Relaxed structures from a DFT study of Se on Pt's site at the intrinsic stacking fault on (111) in Pt (Fm-3m)

They can include metastable forms and reference structures, such as a clean host or a free molecule. Learned potentials proposed many of the starting structures, and made any amorphous part.

A guest at one site (Pt131Se), relaxed in r2SCAN with the slip held:
132
Lattice="8.3613 -4.8274 0 0 9.6548 0 0 0 25.1164" pbc="T T T"
Pt 5.573 -3.216 2.237
Pt 1.394 -0.804 2.234
Pt 4.174 -0.801 2.231
Pt 6.966 -0.805 2.237
Pt 0 1.609 2.234
Pt 2.787 1.609 2.234
Pt 5.575 1.611 2.237
Pt 1.394 4.015 2.231
Pt 4.183 4.023 2.237
Pt 6.975 4.027 2.231
Pt 0.001 6.435 2.237
Pt 2.786 6.435 2.237
Pt 6.966 -4.015 4.512
Pt 5.559 -1.6 4.503
Pt 8.354 -1.611 4.512
Pt 1.394 0.805 4.508
Pt 4.182 0.812 4.512
Pt 6.968 0.805 4.513
Pt 2.794 3.216 4.512
Pt 5.59 3.227 4.503
Pt 1.394 5.614 4.503
Pt 4.181 5.632 4.513
Pt 0.006 8.04 4.512
Pt 2.782 8.04 4.512
Pt 4.18 -2.412 6.785
Pt 6.962 -2.41 6.782
Pt -0.001 0 6.78
Pt 2.788 0 6.78
Pt 5.572 0 6.785
Pt 1.394 2.415 6.78
Pt 4.187 2.417 6.782
Pt 6.969 2.415 6.785
Pt 0.001 4.826 6.785
Pt 2.786 4.826 6.785
Pt 5.576 4.827 6.785
Pt 1.394 7.234 6.782
Pt 8.325 -3.197 9.049
Pt 2.823 1.63 9.049
Pt 1.394 8.809 9.049
Pt 4.183 -0.806 9.065
Pt 6.961 -0.797 9.055
Pt 5.584 1.611 9.055
Pt 8.359 1.6 9.055
Pt 1.394 4.026 9.065
Pt 4.187 4.03 9.055
Pt 6.965 4.021 9.065
Pt 2.79 6.427 9.055
Pt 5.565 6.439 9.055
Se 1.394 0.805 10.944
Pt 5.577 -1.611 11.362
Pt 8.354 -1.594 11.382
Pt 4.198 0.804 11.382
Pt 6.968 0.805 11.355
Pt 2.795 3.233 11.382
Pt 5.572 3.217 11.362
Pt 8.352 3.204 11.382
Pt 1.394 5.635 11.362
Pt 4.181 5.632 11.355
Pt 6.951 5.631 11.382
Pt 2.796 8.031 11.382
Pt 5.563 -3.207 13.697
Pt 8.346 -3.21 13.695
Pt 4.151 -0.787 13.691
Pt 6.952 -0.8 13.697
Pt 2.802 1.618 13.695
Pt 5.586 1.62 13.697
Pt 1.394 3.988 13.691
Pt 4.196 4.027 13.697
Pt 6.998 4.04 13.691
Pt 0.004 6.421 13.697
Pt 2.783 6.421 13.697
Pt 1.394 8.833 13.695
Pt 2.791 -1.609 15.999
Pt 5.575 -1.61 15.989
Pt 1.394 0.805 15.974
Pt 4.183 0.801 15.999
Pt 6.968 0.805 15.997
Pt 0.002 3.222 15.999
Pt 2.785 3.222 15.999
Pt 5.573 3.218 15.989
Pt 8.357 3.218 15.999
Pt 1.394 5.633 15.989
Pt 4.181 5.632 15.997
Pt 6.966 5.629 15.999
Pt 4.184 -2.413 18.26
Pt 6.97 -2.415 18.26
Pt 0.003 0.002 18.257
Pt 2.784 0.002 18.257
Pt 5.576 -0.003 18.26
Pt 1.394 2.411 18.257
Pt 4.178 2.412 18.26
Pt 6.964 2.414 18.26
Pt 0.002 4.831 18.26
Pt 2.785 4.831 18.26
Pt 5.573 4.824 18.26
Pt 1.394 7.244 18.26
Pt 5.575 -3.218 20.528
Pt 1.394 -0.803 20.529
Pt 4.181 -0.805 20.53
Pt 6.968 -0.805 20.528
Pt 0.001 1.609 20.529
Pt 2.786 1.609 20.529
Pt 5.573 1.609 20.528
Pt 1.394 4.024 20.53
Pt 4.18 4.022 20.528
Pt 6.967 4.022 20.53
Pt 0 6.437 20.528
Pt 2.787 6.437 20.528
Pt 6.967 -4.023 22.802
Pt 2.787 -1.61 22.802
Pt 5.574 -1.609 22.805
Pt 1.394 0.805 22.806
Pt 4.181 0.805 22.802
Pt 6.968 0.805 22.803
Pt 0 3.219 22.802
Pt 2.787 3.219 22.802
Pt 5.574 3.218 22.805
Pt 1.394 5.632 22.805
Pt 4.181 5.632 22.803
Pt 0 8.045 22.802
Pt 6.967 -2.413 25.078
Pt -0.001 0 25.075
Pt 2.788 0 25.075
Pt 5.575 0.001 25.078
Pt 8.36 0 25.078
Pt 1.394 2.414 25.075
Pt 4.181 2.414 25.078
Pt 6.968 2.413 25.078
Pt 2.788 4.827 25.078
Pt 5.574 4.828 25.078
Pt 1.394 7.241 25.078
Pt 4.18 7.24 25.078

A guest at one site (Pt131Se), relaxed in r2SCAN with the slip held:
132
Lattice="8.3613 -4.8274 0 0 9.6548 0 0 0 25.1164" pbc="T T T"
Pt 5.574 -3.218 2.236
Pt 8.359 -3.211 2.234
Pt 4.176 -0.81 2.234
Pt 6.954 -0.797 2.225
Pt 2.787 1.609 2.229
Pt 5.577 1.616 2.234
Pt 1.386 4.021 2.234
Pt 4.188 4.021 2.234
Pt 6.982 4.031 2.225
Pt 0 6.437 2.236
Pt 2.787 6.42 2.225
Pt 1.399 8.845 2.234
Pt 6.968 -4.024 4.513
Pt 5.575 -1.608 4.513
Pt 8.353 -1.605 4.509
Pt 1.391 0.803 4.501
Pt 4.183 0.803 4.501
Pt 6.967 0.804 4.513
Pt 2.787 3.221 4.501
Pt 5.582 3.223 4.509
Pt 1.394 5.632 4.513
Pt 4.18 5.632 4.513
Pt 0 8.046 4.513
Pt 2.787 8.036 4.509
Pt 6.961 -2.414 6.791
Pt 2.787 -0.038 6.769
Pt 5.58 -0.004 6.795
Pt 8.359 0.006 6.791
Pt 1.36 2.433 6.769
Pt 4.214 2.433 6.769
Pt 6.974 2.413 6.791
Pt 2.787 4.835 6.795
Pt 5.577 4.833 6.791
Pt 8.355 4.824 6.795
Pt 1.39 7.236 6.791
Pt 4.184 7.236 6.791
Se 2.787 1.609 8.656
Pt 5.574 -3.218 9.058
Pt 8.354 -3.227 9.08
Pt 4.192 -0.807 9.08
Pt 6.977 -0.81 9.063
Pt 5.582 1.601 9.08
Pt 1.397 4.033 9.08
Pt 4.177 4.033 9.08
Pt 6.958 4.017 9.063
Pt 0 6.437 9.058
Pt 2.787 6.447 9.063
Pt 1.383 8.848 9.08
Pt 2.787 -1.575 11.364
Pt 5.589 -1.613 11.364
Pt 1.381 0.797 11.378
Pt 4.194 0.797 11.378
Pt 6.979 0.794 11.364
Pt 0.03 3.201 11.364
Pt 2.787 3.233 11.378
Pt 5.544 3.201 11.364
Pt 8.346 3.214 11.364
Pt 1.398 5.647 11.364
Pt 4.176 5.647 11.364
Pt 6.957 5.621 11.364
Pt 5.574 -3.218 13.695
Pt 8.357 -3.206 13.704
Pt 4.173 -0.815 13.704
Pt 6.952 -0.795 13.69
Pt 2.787 1.609 13.68
Pt 5.579 1.621 13.704
Pt 1.381 4.021 13.704
Pt 4.193 4.021 13.704
Pt 6.984 4.032 13.69
Pt 0 6.437 13.695
Pt 2.787 6.418 13.69
Pt 1.401 8.84 13.704
Pt 6.971 -4.02 15.992
Pt 5.57 -1.608 15.992
Pt 8.354 -1.605 15.996
Pt 1.397 0.807 15.989
Pt 4.177 0.807 15.989
Pt 6.964 0.808 15.992
Pt 2.787 3.214 15.989
Pt 5.582 3.223 15.996
Pt 1.392 5.628 15.992
Pt 4.182 5.628 15.992
Pt 0.004 8.047 15.992
Pt 2.787 8.037 15.996
Pt 6.967 -2.412 18.257
Pt 0.001 0.001 18.257
Pt 2.787 0.001 18.255
Pt 5.573 0.001 18.257
Pt 8.36 0 18.257
Pt 1.395 2.413 18.255
Pt 4.18 2.413 18.255
Pt 6.968 2.415 18.257
Pt 2.787 4.826 18.257
Pt 5.576 4.827 18.257
Pt 1.394 7.24 18.257
Pt 4.18 7.24 18.257
Pt 5.574 -3.218 20.525
Pt 1.393 -0.804 20.526
Pt 4.181 -0.804 20.526
Pt 6.968 -0.805 20.527
Pt 0 1.609 20.526
Pt 2.787 1.609 20.528
Pt 5.574 1.609 20.526
Pt 1.394 4.023 20.526
Pt 4.18 4.023 20.526
Pt 6.967 4.022 20.527
Pt 0 6.437 20.525
Pt 2.787 6.437 20.527
Pt 6.967 -4.022 22.801
Pt 2.787 -1.609 22.801
Pt 5.574 -1.61 22.801
Pt 1.393 0.804 22.799
Pt 4.181 0.804 22.799
Pt 6.968 0.805 22.801
Pt 0 3.218 22.801
Pt 2.787 3.219 22.799
Pt 5.574 3.218 22.801
Pt 1.393 5.632 22.801
Pt 4.181 5.632 22.801
Pt 0 8.045 22.801
Pt 6.966 -2.412 25.076
Pt 0.006 0.004 25.071
Pt 2.787 -0.001 25.074
Pt 5.568 0.004 25.071
Pt 8.359 0 25.076
Pt 1.393 2.414 25.074
Pt 4.181 2.414 25.074
Pt 6.969 2.415 25.076
Pt 2.787 4.82 25.071
Pt 5.576 4.828 25.076
Pt 1.394 7.239 25.076
Pt 4.18 7.239 25.076

A guest at one site (Pt131Se), relaxed in r2SCAN with the slip held:
132
Lattice="8.3613 -4.8274 0 0 9.6548 0 0 0 25.1164" pbc="T T T"
Pt 5.556 -3.208 2.211
Pt 1.391 -0.803 2.236
Pt 4.176 -0.8 2.228
Pt 6.966 -0.81 2.228
Pt 0 1.607 2.236
Pt 2.805 1.619 2.211
Pt 5.58 1.611 2.228
Pt 1.395 4.017 2.228
Pt 4.185 4.027 2.228
Pt 6.97 4.024 2.236
Pt 0 6.416 2.211
Pt 2.781 6.438 2.228
Pt 6.977 -4.028 4.504
Pt 2.775 -1.602 4.507
Pt 5.576 -1.613 4.501
Pt 1.385 0.799 4.504
Pt 4.177 0.805 4.501
Pt 6.97 0.808 4.501
Pt 0 3.204 4.507
Pt 2.786 3.214 4.501
Pt 5.587 3.226 4.507
Pt 1.391 5.635 4.501
Pt 4.185 5.633 4.501
Pt 0 8.056 4.504
Pt 4.175 -2.411 6.772
Pt 6.96 -2.414 6.766
Pt 2.791 0.007 6.766
Pt 5.574 0 6.772
Pt 1.401 2.413 6.766
Pt 4.186 2.417 6.772
Pt 6.972 2.407 6.766
Pt 0 4.821 6.772
Pt 2.787 4.827 6.772
Pt 5.571 4.834 6.766
Pt 1.39 7.235 6.766
Se 0 0 7.255
Pt 5.569 -3.215 9.048
Pt 4.194 -0.807 9.048
Pt 6.963 -0.791 9.048
Pt 2.792 1.612 9.048
Pt 5.565 1.599 9.048
Pt 1.398 4.036 9.048
Pt 4.167 4.02 9.048
Pt 0 6.431 9.048
Pt 2.796 6.426 9.048
Pt 1.441 -0.832 9.092
Pt 0 1.664 9.092
Pt 6.921 3.996 9.092
Pt 6.969 -4.024 11.374
Pt 2.813 -1.624 11.365
Pt 5.587 -1.612 11.357
Pt 1.392 0.804 11.374
Pt 4.172 0.795 11.357
Pt 6.964 0.817 11.357
Pt 0 3.248 11.365
Pt 2.774 3.216 11.357
Pt 5.548 3.203 11.365
Pt 1.398 5.645 11.357
Pt 4.189 5.622 11.357
Pt 0 8.047 11.374
Pt 5.568 -3.215 13.69
Pt 1.394 -0.805 13.691
Pt 4.181 -0.799 13.694
Pt 6.963 -0.807 13.694
Pt 0 1.61 13.691
Pt 2.793 1.612 13.69
Pt 5.578 1.606 13.694
Pt 1.398 4.021 13.694
Pt 4.18 4.028 13.694
Pt 6.967 4.022 13.691
Pt 0 6.43 13.69
Pt 2.783 6.434 13.694
Pt 6.966 -4.022 15.985
Pt 2.785 -1.608 15.988
Pt 5.571 -1.609 15.99
Pt 1.395 0.805 15.985
Pt 4.182 0.807 15.99
Pt 6.969 0.802 15.99
Pt 0 3.216 15.988
Pt 2.79 3.218 15.99
Pt 5.576 3.219 15.988
Pt 1.392 5.63 15.99
Pt 4.179 5.635 15.99
Pt 0 8.044 15.985
Pt 4.18 -2.413 18.252
Pt 6.968 -2.415 18.252
Pt 0 0 18.251
Pt 2.786 0 18.252
Pt 5.574 0 18.251
Pt 1.393 2.412 18.252
Pt 4.181 2.414 18.252
Pt 6.969 2.415 18.252
Pt 0 4.827 18.252
Pt 2.787 4.827 18.251
Pt 5.576 4.828 18.252
Pt 1.393 7.242 18.252
Pt 5.574 -3.218 20.521
Pt 1.394 -0.805 20.524
Pt 4.18 -0.805 20.52
Pt 6.968 -0.805 20.52
Pt 0 1.609 20.524
Pt 2.788 1.609 20.521
Pt 5.574 1.609 20.52
Pt 1.393 4.023 20.52
Pt 4.181 4.023 20.52
Pt 6.967 4.023 20.524
Pt 0 6.436 20.521
Pt 2.787 6.437 20.52
Pt 6.968 -4.023 22.797
Pt 2.789 -1.61 22.797
Pt 5.577 -1.609 22.793
Pt 1.393 0.804 22.797
Pt 4.179 0.803 22.793
Pt 6.967 0.807 22.793
Pt 0 3.22 22.797
Pt 2.785 3.218 22.793
Pt 5.573 3.217 22.797
Pt 1.395 5.634 22.793
Pt 4.182 5.63 22.793
Pt 0 8.046 22.797
Pt 4.174 -2.41 25.062
Pt 6.967 -2.416 25.07
Pt 0 0 25.077
Pt 2.785 0.002 25.07
Pt 5.574 0 25.067
Pt 1.394 2.411 25.07
Pt 4.187 2.418 25.062
Pt 6.97 2.415 25.07
Pt 0 4.82 25.062
Pt 2.787 4.827 25.067
Pt 5.576 4.829 25.07
Pt 1.391 7.242 25.07

A guest at one site (Pt131Se), relaxed in r2SCAN with the slip held:
132
Lattice="8.3613 -4.8274 0 0 9.6548 0 0 0 25.1164" pbc="T T T"
Pt 5.574 -3.218 2.239
Pt 8.352 -3.218 2.238
Pt 4.185 -0.812 2.238
Pt 6.968 -0.805 2.239
Se 2.787 1.609 2.238
Pt 5.583 1.609 2.238
Pt 1.389 4.031 2.238
Pt 4.185 4.031 2.238
Pt 6.968 4.023 2.239
Pt 0 6.437 2.239
Pt 2.787 6.437 2.239
Pt 1.389 8.842 2.238
Pt 6.968 -4.022 4.521
Pt 2.787 -1.606 4.516
Pt 5.573 -1.61 4.521
Pt 1.388 0.802 4.525
Pt 4.186 0.802 4.525
Pt 6.968 0.806 4.521
Pt 0.003 3.217 4.516
Pt 2.787 3.224 4.525
Pt 5.572 3.217 4.516
Pt 1.393 5.631 4.521
Pt 4.181 5.631 4.521
Pt 0.001 8.045 4.521
Pt 4.181 -2.413 6.794
Pt 6.969 -2.414 6.794
Pt 2.787 0 6.792
Pt 5.583 -0.005 6.801
Pt 1.393 2.414 6.792
Pt 4.181 2.414 6.792
Pt 6.967 2.413 6.794
Pt 0.001 4.827 6.794
Pt 2.787 4.837 6.801
Pt 5.573 4.827 6.794
Pt 8.353 4.823 6.801
Pt 1.394 7.242 6.794
Pt 5.574 -3.218 9.06
Pt 1.391 -0.803 9.059
Pt 4.183 -0.803 9.059
Pt 6.976 -0.809 9.066
Pt 0 1.606 9.059
Pt 2.787 1.609 9.06
Pt 5.574 1.606 9.059
Pt 1.396 4.024 9.059
Pt 4.178 4.024 9.059
Pt 6.96 4.018 9.066
Pt 0 6.437 9.06
Pt 2.787 6.446 9.066
Pt 6.967 -4.023 11.358
Pt 2.787 -1.608 11.358
Pt 5.575 -1.609 11.358
Pt 1.393 0.804 11.359
Pt 4.181 0.804 11.359
Pt 6.968 0.804 11.358
Pt 0.001 3.218 11.358
Pt 2.787 3.219 11.359
Pt 5.573 3.218 11.358
Pt 1.394 5.633 11.358
Pt 4.18 5.633 11.358
Pt -0.001 8.046 11.358
Pt 5.574 -3.218 13.685
Pt 1.395 -0.805 13.686
Pt 4.18 -0.805 13.686
Pt 6.966 -0.804 13.686
Pt 0 1.61 13.686
Pt 2.787 1.609 13.689
Pt 5.574 1.61 13.686
Pt 1.393 4.022 13.686
Pt 4.182 4.022 13.686
Pt 6.969 4.024 13.686
Pt 0 6.437 13.685
Pt 2.787 6.435 13.686
Pt 6.968 -4.022 15.983
Pt 2.787 -1.61 15.983
Pt 5.573 -1.609 15.983
Pt 1.393 0.804 15.985
Pt 4.181 0.804 15.985
Pt 6.967 0.805 15.983
Pt -0.001 3.219 15.983
Pt 2.787 3.219 15.985
Pt 5.575 3.219 15.983
Pt 1.393 5.631 15.983
Pt 4.181 5.631 15.983
Pt 0.001 8.046 15.983
Pt 4.181 -2.413 18.247
Pt 6.968 -2.414 18.247
Pt 0.001 0 18.248
Pt 2.787 0 18.249
Pt 5.574 0 18.248
Pt 1.394 2.414 18.249
Pt 4.18 2.414 18.249
Pt 6.967 2.413 18.247
Pt 0.001 4.827 18.247
Pt 2.787 4.827 18.248
Pt 5.573 4.827 18.247
Pt 1.393 7.242 18.247
Pt 5.574 -3.218 20.518
Pt 1.396 -0.805 20.52
Pt 4.178 -0.805 20.52
Pt 6.96 -0.8 20.513
Pt 0 1.611 20.52
Pt 2.787 1.609 20.522
Pt 5.574 1.611 20.52
Pt 1.392 4.021 20.52
Pt 4.182 4.021 20.52
Pt 6.975 4.027 20.513
Pt 0 6.437 20.518
Pt 2.787 6.428 20.513
Pt 6.969 -4.022 22.796
Pt 5.573 -1.609 22.796
Pt 8.352 -1.604 22.789
Pt 1.393 0.804 22.798
Pt 4.181 0.804 22.798
Pt 6.966 0.806 22.796
Pt 2.787 3.219 22.798
Pt 5.583 3.224 22.789
Pt 1.393 5.63 22.796
Pt 4.181 5.63 22.796
Pt 0.002 8.046 22.796
Pt 2.787 8.035 22.789
Pt 4.181 -2.414 25.074
Pt 6.967 -2.414 25.074
Pt 0.003 0.002 25.078
Pt 2.787 -0.007 25.069
Pt 5.571 0.002 25.078
Pt 1.387 2.417 25.069
Pt 4.187 2.417 25.069
Pt 6.969 2.413 25.074
Pt 0 4.828 25.074
Pt 2.787 4.824 25.078
Pt 5.574 4.828 25.074
Pt 1.393 7.241 25.074

A guest at one site (Pt131Se), relaxed in r2SCAN with the slip held:
132
Lattice="8.3613 -4.8274 0 0 9.6548 0 0 0 25.1164" pbc="T T T"
Pt 5.577 -3.22 2.239
Pt 1.399 -0.808 2.248
Pt 4.181 -0.804 2.243
Pt 6.967 -0.805 2.243
Pt 0 1.615 2.248
Pt 2.784 1.608 2.239
Pt 5.575 1.609 2.243
Pt 1.394 4.023 2.243
Pt 4.181 4.024 2.243
Pt 6.963 4.02 2.248
Pt 0 6.44 2.239
Pt 2.787 6.436 2.243
Pt 6.967 -4.023 4.519
Pt 2.796 -1.614 4.528
Pt 5.574 -1.61 4.521
Pt 1.394 0.805 4.519
Pt 4.18 0.805 4.521
Pt 6.968 0.805 4.521
Pt 0 3.228 4.528
Pt 2.787 3.218 4.521
Pt 5.566 3.213 4.528
Pt 1.393 5.632 4.521
Pt 4.181 5.632 4.521
Pt 0 8.045 4.519
Pt 4.187 -2.417 6.8
Pt 6.969 -2.413 6.792
Pt 0 0 6.79
Pt 2.787 -0.002 6.792
Pt 5.574 0 6.794
Pt 1.392 2.414 6.792
Pt 4.175 2.41 6.8
Pt 6.966 2.415 6.792
Pt 0 4.834 6.8
Pt 2.787 4.827 6.794
Pt 5.575 4.826 6.792
Pt 1.395 7.242 6.792
Pt 5.576 -3.219 9.06
Pt 1.393 -0.805 9.058
Pt 4.18 -0.805 9.059
Pt 6.968 -0.805 9.059
Pt 0 1.609 9.058
Pt 2.785 1.608 9.06
Pt 5.574 1.609 9.059
Pt 1.393 4.022 9.059
Pt 4.181 4.023 9.059
Pt 6.968 4.023 9.058
Pt 0 6.439 9.06
Pt 2.787 6.437 9.059
Pt 6.968 -4.023 11.356
Pt 2.788 -1.61 11.356
Pt 5.575 -1.609 11.356
Pt 1.394 0.805 11.356
Pt 4.181 0.804 11.356
Pt 6.967 0.805 11.356
Pt 0 3.22 11.356
Pt 2.786 3.219 11.356
Pt 5.573 3.218 11.356
Pt 1.394 5.632 11.356
Pt 4.181 5.631 11.356
Pt 0 8.045 11.356
Pt 5.573 -3.218 13.684
Pt 1.394 -0.805 13.684
Pt 4.181 -0.804 13.684
Pt 6.967 -0.805 13.684
Pt 0 1.609 13.684
Pt 2.788 1.61 13.684
Pt 5.575 1.609 13.684
Pt 1.394 4.022 13.684
Pt 4.181 4.024 13.684
Pt 6.968 4.023 13.684
Pt 0 6.435 13.684
Pt 2.786 6.436 13.684
Pt 6.968 -4.023 15.982
Pt 2.785 -1.608 15.98
Pt 5.574 -1.609 15.981
Pt 1.393 0.805 15.982
Pt 4.18 0.805 15.981
Pt 6.968 0.805 15.981
Pt 0 3.216 15.98
Pt 2.787 3.218 15.981
Pt 5.576 3.219 15.98
Pt 1.393 5.632 15.981
Pt 4.181 5.632 15.981
Pt 0 8.046 15.982
Pt 4.175 -2.41 18.24
Pt 6.966 -2.415 18.248
Pt 0 0 18.25
Pt 2.787 0.002 18.248
Pt 5.574 0 18.246
Pt 1.395 2.413 18.248
Pt 4.187 2.417 18.24
Pt 6.969 2.413 18.248
Pt 0 4.821 18.24
Pt 2.787 4.827 18.246
Pt 5.575 4.829 18.248
Pt 1.392 7.241 18.248
Pt 5.566 -3.213 20.512
Pt 1.394 -0.805 20.521
Pt 4.18 -0.805 20.518
Pt 6.968 -0.805 20.518
Pt 0 1.61 20.521
Pt 2.796 1.614 20.512
Pt 5.574 1.61 20.518
Pt 1.393 4.022 20.518
Pt 4.181 4.023 20.518
Pt 6.967 4.023 20.521
Pt 0 6.427 20.512
Pt 2.787 6.437 20.518
Pt 6.963 -4.02 22.792
Pt 2.784 -1.608 22.801
Pt 5.575 -1.609 22.797
Pt 1.399 0.808 22.792
Pt 4.181 0.804 22.797
Pt 6.967 0.805 22.797
Pt 0 3.215 22.801
Pt 2.787 3.219 22.797
Pt 5.577 3.22 22.801
Pt 1.394 5.632 22.797
Pt 4.181 5.631 22.797
Pt 0 8.04 22.792
Pt 4.181 -2.414 25.078
Pt 6.963 -2.406 25.078
Se 0 0 25.078
Pt 2.796 0 25.078
Pt 5.574 0 25.078
Pt 1.398 2.421 25.078
Pt 4.181 2.414 25.078
Pt 6.963 2.406 25.078
Pt 0 4.827 25.078
Pt 2.787 4.827 25.078
Pt 5.565 4.827 25.078
Pt 1.398 7.233 25.078

A guest at one site (Pt131Se), relaxed in r2SCAN with the slip held:
132
Lattice="8.3613 -4.8274 0 0 9.6548 0 0 0 25.1164" pbc="T T T"
Pt 5.575 -3.219 2.234
Pt 1.393 -0.803 2.234
Pt 4.182 -0.805 2.235
Pt 6.969 -0.805 2.234
Pt 0 1.609 2.238
Pt 2.786 1.608 2.235
Pt 5.574 1.609 2.231
Pt 1.393 4.022 2.234
Pt 4.18 4.022 2.231
Pt 6.968 4.024 2.234
Pt 0 6.438 2.231
Pt 2.787 6.437 2.231
Pt 6.969 -4.02 4.514
Pt 5.566 -1.605 4.502
Pt 8.359 -1.612 4.514
Pt 1.393 0.805 4.515
Pt 4.18 0.807 4.507
Pt 6.968 0.807 4.505
Pt 2.787 3.213 4.509
Pt 5.583 3.224 4.5
Pt 1.393 5.622 4.5
Pt 4.179 5.63 4.505
Pt 0.005 8.048 4.509
Pt 2.784 8.045 4.506
Pt 6.953 -2.405 6.771
Pt 0.003 0.008 6.795
Pt 2.787 0 6.785
Pt 5.573 0.005 6.777
Pt 8.359 -0.004 6.78
Pt 1.388 2.407 6.795
Pt 4.195 2.418 6.762
Pt 6.977 2.422 6.775
Pt 2.785 4.815 6.775
Pt 5.576 4.831 6.78
Pt 1.396 7.227 6.762
Pt 4.176 7.24 6.777
Pt 5.584 -3.217 9.045
Pt 1.388 -0.8 9.049
Pt 4.177 -0.803 9.048
Pt 6.972 -0.814 9.045
Pt 2.781 1.612 9.049
Pt 5.576 1.617 9.031
Pt 8.358 1.61 9.038
Pt 4.178 4.026 9.039
Pt 2.781 6.432 9.032
Pt 0.013 1.601 9.085
Pt 1.385 4.008 9.051
Pt 6.976 4.037 9.051
Pt 6.966 -4.004 11.346
Pt 5.564 -1.603 11.346
Pt 8.344 -1.616 11.346
Pt 6.902 0.794 11.337
Pt 4.185 0.864 11.335
Pt 8.279 3.186 11.335
Pt 2.772 3.305 11.336
Pt 5.549 3.269 11.34
Pt 1.337 5.628 11.34
Pt 4.158 5.694 11.337
Pt 2.738 8.011 11.335
Se 1.735 0.609 11.691
Pt 8.291 -3.178 13.688
Pt 4.189 -0.81 13.694
Pt 6.956 -0.785 13.683
Pt 2.801 1.629 13.724
Pt 5.61 1.621 13.686
Pt 1.388 3.998 13.671
Pt 4.2 4.011 13.68
Pt 6.986 4.04 13.67
Pt 0.02 6.426 13.679
Pt 2.794 6.4 13.686
Pt 5.55 6.436 13.682
Pt 1.383 8.83 13.722
Pt 2.792 -1.612 15.998
Pt 5.579 -1.612 15.993
Pt 1.386 0.809 16.007
Pt 4.187 0.802 15.998
Pt 6.971 0.807 15.99
Pt 0.002 3.224 15.992
Pt 2.785 3.222 15.991
Pt 5.573 3.216 15.984
Pt 8.356 3.219 15.989
Pt 1.394 5.634 15.984
Pt 4.179 5.629 15.99
Pt 6.963 5.627 15.992
Pt 4.186 -2.416 18.263
Pt 6.972 -2.416 18.258
Pt 2.791 -0.002 18.265
Pt 5.579 -0.004 18.263
Pt 1.395 2.417 18.262
Pt 4.177 2.413 18.257
Pt 6.959 2.411 18.258
Pt 0.002 4.832 18.255
Pt 2.785 4.836 18.258
Pt 5.571 4.824 18.255
Pt 8.359 4.825 18.261
Pt 1.392 7.245 18.256
Pt 5.578 -3.219 20.529
Pt 1.393 -0.804 20.531
Pt 4.183 -0.806 20.533
Pt 6.971 -0.807 20.529
Pt 0.002 1.608 20.53
Pt 2.786 1.609 20.531
Pt 5.57 1.607 20.53
Pt 8.36 1.61 20.524
Pt 1.394 4.025 20.527
Pt 4.179 4.024 20.525
Pt 6.966 4.021 20.526
Pt 2.786 6.441 20.53
Pt 6.969 -4.024 22.803
Pt 2.787 -1.608 22.805
Pt 5.576 -1.61 22.805
Pt 1.394 0.804 22.808
Pt 4.18 0.804 22.805
Pt 6.968 0.805 22.8
Pt 0.001 3.218 22.804
Pt 2.787 3.219 22.802
Pt 5.573 3.218 22.8
Pt 8.36 3.218 22.801
Pt 1.393 5.633 22.8
Pt 4.18 5.632 22.8
Pt 4.181 -2.414 25.076
Pt 6.968 -2.414 25.078
Pt 2.788 -0.001 25.08
Pt 5.575 0 25.076
Pt 1.394 2.414 25.08
Pt 4.18 2.414 25.077
Pt 6.967 2.413 25.073
Pt 0 4.828 25.074
Pt 2.787 4.828 25.074
Pt 5.574 4.827 25.074
Pt 1.393 7.241 25.076
Pt -0.001 9.654 25.079
